Q: What does r2SCAN give for orthorhombic CuF$_2$H$_2$NiO$_2$ (space group Fdd2)?
A: The formation energy per atom is -1.43 eV atom⁻¹.

Task: estimate the r2SCAN result for hexagonal barium mercury antimonide Ba$_5$HgSb$_3$ (space group P6$_3$/mcm).
Answer: formation energy per atom -1.14 eV atom⁻¹

Q: What does r2SCAN give for Hf2ReCu (space group Fm-3m)?
A: The formation energy per atom is -0.30 eV atom⁻¹.

Task: estimate the PBEsol result for rhombohedral BBa$_2$C$_3$N$_3$ (space group R3m).
Answer: formation energy per atom -0.34 eV atom⁻¹

Task: estimate the r2SCAN result for hexagonal intermetallic Tc$_2$CoBe$_3$ (space group P6$_3$/mmc).
Answer: formation energy per atom -0.34 eV atom⁻¹

Q: What does PBE give for LaB12 (space group Fm-3m)?
A: The formation energy per atom is -0.18 eV atom⁻¹.

Q: What does r2SCAN give for Bi2Th3O6Se3 (space group P-3m1)?
A: The formation energy per atom is -2.74 eV atom⁻¹.

Task: estimate the PBEsol result for orthorhombic Mn$_5$CH$_3$ (space group Cmcm).
Answer: formation energy per atom -0.12 eV atom⁻¹

Q: What does r2SCAN+rVV10 give for tetragonal HLuOSe (space group P4/nmm)?
A: The formation energy per atom is -2.10 eV atom⁻¹.

Task: estimate the r2SCAN result for rhombohedral ordered Na$_{0.75}$Li$_{0.25}$ (space group R-3m).
Answer: formation energy per atom 0.03 eV atom⁻¹

Task: estimate the r2SCAN result for ThMnC (space group P42/mmc).
Answer: formation energy per atom -0.32 eV atom⁻¹

Task: estimate the PBE+U result for orthorhombic actinium magnesium vanadium oxide Ac$_2$MgVO$_6$ (space group Pmna).
Answer: formation energy per atom -3.23 eV atom⁻¹

Task: estimate the r2SCAN+U result for ZnMn2FeO4 (space group Cmmm).
Answer: formation energy per atom -1.73 eV atom⁻¹

Task: estimate the r2SCAN result for LiCoSCl (space group I212121).
Answer: formation energy per atom -1.07 eV atom⁻¹

Task: estimate the r2SCAN+U result for triclinic CoMnO$_6$SrY (space group P-1).
Answer: formation energy per atom -2.54 eV atom⁻¹

Task: estimate the r2SCAN+rVV10 result for orthorhombic BrCaCuO$_2$ (space group Cmcm).
Answer: formation energy per atom -1.78 eV atom⁻¹